{"compound": "AlCl3 adsorbed on Al-terminated RuAl(100) precovered with 1.9 dmbd per nm²", "system": "1.61 nm² cell, dmbd: 2,3-dimethylbutadiene", "method": "RPBE//rev-vdW-DF2", "remark": "the same calculation in rev-vdW-DF2 missed its lab check on clean surfaces; the clean surface's cell may differ in width", "change in adsorption energy relative to the clean surface (positive = weaker binding) [eV]": 0.54}
{"compound": "a-In–Ga–Zn–O with cation ratio In:Ga:Zn = 3:2:1", "system": "O atom (bonded to 2 In and 2 Ga at 1.92 to 2.30 Å), pristine, quenched model 5", "method": "DFT-r2SCAN", "remark": "such values missed their lab check; a learned potential made the glass", "oxygen-17 quadrupolar coupling C_Q [MHz]": -1.44, "quadrupole asymmetry parameter η": 0.74}
{"compound": "wurtzite AlN", "space_group": "P63mc", "system": "O on N's site next to Si on Al's site, charge -1, spin 1/2, about Cs symmetry, nucleus: N with 3 Al at 1.88 to 1.91 Å and 1 Si at 1.96 Å, 1.96 Å from the atom with the most spin, mean of 2 alike", "method": "PBEsol on HSE06 geometries", "isotropic part of the nitrogen-14 hyperfine tensor [MHz]": 33.8, "axial part b of the ¹⁴N hyperfine interaction (A∥ = a_iso + 2b) [MHz]": 1.81, "¹⁴N nuclear quadrupole coupling constant [MHz]": 1.02, "integrated spin magnetization in the atom's Voronoi volume [electrons]": 0.051}
{"compound": "reaction AlH3(N(CH3)3)* → AlH3* + N(CH3)3* on Al/Sc-terminated Al3Sc(111) precovered with 3.0 (Cp) per nm²", "system": "slab cell with a surface area of 2.03 nm²", "method": "harmonic transition-state theory on optB88-vdW//rev-vdW-DF2", "remark": "the same calculation in rev-vdW-DF2 missed its lab check on clean surfaces' barriers; the surface itself rearranges; may include a further rebuilding of the surface; no saddle was found on the path; may be too fast, as any rise to the separated fragments isn't counted", "decadic logarithm of the forward rate coefficient in s⁻¹ at 200 °C": 7.1, "decadic logarithm of the forward rate coefficient in s⁻¹ at 300 °C": 8.3, "decadic logarithm of the forward rate coefficient in s⁻¹ at 400 °C": 9.2}
{"compound": "Ti(0001) (clean surface)", "system": "C atom (in C6H5CoO; bonded to H, 2 C and Co; one of 4 alike) of the adsorbed product of the step CoCp(CO)2 → Co(C5H5)(CO)* + CO*, areal coverage of 0.84 per square nanometer", "method": "r2SCAN ΔSCF on r2SCAN+rVV10 geometries", "remark": "not checked against measurements; the product may have lower forms", "core-level C 1s binding-energy shift (relative to C bonded to H, 2 C and Co in gaseous CoCp(CO)2, after adding the adsorbate-free surface's work function) [eV]": -1.82, "initial-state part of the C 1s shift (relative to C bonded to H, 2 C and Co in gaseous CoCp(CO)2, after adding the adsorbate-free surface's work function) [eV]": 0.45, "final-state (screening) part of the C 1s shift (relative to C bonded to H, 2 C and Co in gaseous CoCp(CO)2, after adding the adsorbate-free surface's work function) [eV]": -2.27}
{"compound": "vacant O site near the boundary between non-crystalline Al2O3 and non-crystalline SiO2", "system": "0.5 Å from interface 2 on the amorphous Al2O3 side", "method": "DFT-HSE06", "remark": "one site in one model; a metastable level; includes a wider rearrangement of the stack; this method missed its lab check", "defect level (+1/0) above EV of a-Al2O3 [eV]": 2.91}
{"compound": "amorphous In-Ga-Zn oxide (In:Ga:Zn = 3:1:1)", "system": "Zn atom (bonded to 4 O; 3.73 Å from the defect) at interstitial H (charge -1; as a hydroxyl; nearest metals Ga at 2.4 Å, Ga at 2.4 Å, In at 3.0 Å, In at 3.0 Å and Zn at 3.3 Å)", "method": "DFT-r2SCAN", "remark": "not checked against measurements; a learned potential made the glass; metals trap two of the electrons, and in HSE06 such forms are almost never as stable as charge +1; includes a lasting rearrangement of the glass; without the cell's charged background, about 0.2 eV higher per unit of positive charge; with the core hole its sign may differ", "Zn 1s XPS binding energy shift (initial-state approximation) referenced to the mean of all Zn sites in the defect-free film [eV]": -0.09, "Zn 1s binding energy shift without final-state effects, relative to the same atom in the absence of the defect [eV]": 0.02}
{"compound": "interstitial Rh in amorphous In2O3", "system": "q = +3, EF = Eg/2 above the VBM, average of the lowest-energy sites of all cells", "method": "r2SCAN+rVV10 on r2SCAN geometries", "remark": "not checked against measurements; a learned potential made the glass; charge or spin leaves the guest in some cells", "dissolution energy relative to bulk Rh [eV]": -1.74, "formation energy with μ_Rh set to the energy of an isolated Rh atom [eV]": -7.52}
{"compound": "ordered Hf0.5Zr0.5O2", "space_group": "Pc, No. 7", "system": "point defect V_Hf, N↑ − N↓ equivalent to 1 μB at q = -3 and 0 μB at q = -4", "method": "DFT-HSE06", "remark": "one charge is never the lowest (negative U)", "(3−/4−) thermodynamic transition level above the valence band edge [eV]": 1.72, "(3−/4−) thermodynamic transition level below the conduction band edge [eV]": 3.90}
{"compound": "bilayer of H-MoSeTe (Se-Mo-Te from the bottom) in AbA BaB stacking", "system": "stacking notation starts at the bottom, capitals mark anions", "method": "r2SCAN+rVV10", "remark": "not checked against measurements", "valence-band maximum (VBM) at Γ vs. vacuum above the slab [eV]": -4.321, "share of the VBM partial charge density in layer 1 from the bottom [%]": 84, "share of the VBM partial charge density in layer 2 from the bottom [%]": 16, "E_CBM(K) − E_vac (top side) [eV]": -3.574, "fraction of the CBM state localized on layer 1 from the bottom [%]": 0.00, "fraction of the CBM state localized on layer 2 from the bottom [%]": 100}
{"compound": "β-gallia", "space_group": "C2/m, No. 12", "system": "point defect P_O, O site surrounded by 4 Ga atoms averaging 2.01 Å away, m_tot(q = +5) = 0 μB, m_tot(q = +4) = 1 μB", "method": "HISS", "remark": "it has rearranged away from the named sites; the same atoms are lower as another defect; one charge is never the lowest (negative U); an unsure charge correction; the host also self-traps holes; such values missed their lab check", "Eem for hole capture at q = +4 (vertical, if radiative) [eV]": 0.93}
{"compound": "hydroxylated monoclinic ZrO2(-111) surface (4.5 bridging OH/nm²)", "system": "Zr atom (in C4H12N2Zr; bonded to 2 N, and to 4 O of the surface) of the adsorbed product of the step O-H* + O-Zr(NMe2)3* → (O)2Zr(NMe2)2* + HNMe2 (earlier: Zr(NMe2)4 binds at O-H and loses NMe2 as HNMe2), areal coverage of 0.75 per square nanometer", "method": "r2SCAN ΔSCF on r2SCAN+rVV10 geometries", "remark": "not checked against measurements; the product may have lower forms; less sure for a transition metal in a compound", "Zr 3d5/2 BE shift from Zr bonded to 4 N in gaseous Zr(NMe2)4 [eV]": -0.06, "initial-state part of the Zr 3d5/2 shift (relative to Zr bonded to 4 N in gaseous Zr(NMe2)4) [eV]": 0.76, "final-state (screening) part of the Zr 3d5/2 shift (relative to Zr bonded to 4 N in gaseous Zr(NMe2)4) [eV]": -0.82}
{"compound": "hydroxylated anatase TiO2(001) surface with a terminal OH density of 4.7 nm⁻²", "system": "reaction (O)2Ti(NMe2)2* + H2O → (O)2Ti(NMe2)(OH)* + HNMe2 (co-reactant's ligand exchange; following O-H* + Ti(NMe2)4 → O-Ti(NMe2)3* + HNMe2 and then O-H* + O-Ti(NMe2)3* → (O)2Ti(NMe2)2* + HNMe2; the grafted Ti is bonded to two O of the surface), in-plane supercell area 1.28 nm²", "method": "transition-state theory on HSE06-D3(BJ)//r2SCAN+rVV10", "remark": "r2SCAN+rVV10 missed its lab check on barriers; the starting fragment isn't quite the equation's", "log10 of the rate in s⁻¹ per unoccupied site for gas-phase reactant at 1 Torr crossing the barrier at 100 °C": 0.9, "log10 of the rate in s⁻¹ per unoccupied site for gas-phase reactant at 1 Torr crossing the barrier at 200 °C": 0.8, "log10 of the rate in s⁻¹ per unoccupied site for gas-phase reactant at 1 Torr crossing the barrier at 300 °C": 0.8, "log10 of the rate in s⁻¹ per unoccupied site for gas-phase reactant at 1 Torr crossing the barrier at 400 °C": 0.8}
{"compound": "Si-O bond-breaking step in wet etching of SiO2 (modeled by the SiF3-OSi(OH)3 cluster) by liquid water", "system": "+6 explicit H2O, pure H2O, associative", "method": "ωB97M-V/C-PCM//B3LYP-D4", "remark": "this method missed its lab check; in ωB97M-V/SMD it lies below a neighboring minimum, so is no barrier from that side", "ΔG‡(TS2, H transfer) measured from the separated reactants at 25 °C [kJ mol⁻¹]": 2.0}
{"compound": "otherwise hydrogen-terminated Si(111) surface", "system": "band of the antisymmetric B-H stretch of BH2 bonded to Si (one mode per cell) at the reacting site after the step BH3(g) → BH2* + H* (at two neighbouring top atoms (bare Si and bare Si)), 1.2 nm² per periodic cell", "method": "rev-vdW-DF2", "remark": "not checked against measurements; the product may have lower forms", "integrated IR absorption intensity per cell, polarised along the surface normal [km/mol]": 0.0}
{"compound": "non-crystalline InGaZnO4", "system": "reaction Ga-O + H2O → Ga-OH + H-O of one molecule with one Ga-O bond, attack on Ga with 5 O ligands, at one bond of length 1.91 Å selected for a low TS, leaving O attached to 2 Ga and 1 In at 104° and 105° relative to the bond", "method": "rev-vdW-DF2 on r2SCAN+rVV10 geometries", "remark": "barely checked against measurements; a learned potential made the glass; other bonds change too; probably about 0.2 eV too low, to judge by coupled cluster on molecules; the search is unsure in glasses with a metal; includes the molecule's move from another atom, where it may react more easily; a higher saddle may lie on the way", "activation barrier ΔE‡ referenced to the molecule's most stable precursor state at the bond [eV]": 0.98}